| Compound | System | Functional | Remark | Average polar shift of Sr in the a direction [Å] | avg. Sr polar shift ∥ b [Å] | c component of the average Sr polar displacement [Å] | Formal-charge ionic polarization [μC/cm²] |
|---|---|---|---|---|---|---|---|
| Ba-alloyed rock-salt SrO containing 4 Ba in place of Sr per 16 formula units | one special quasirandom structure, stress-free, space group P1, pseudo-cubic axes ordered a ≤ b ≤ c | r²SCAN+rVV10 | not checked against measurements; includes local shifts around the defects | 0.000 | 0.001 | 0.000 | 0.1 |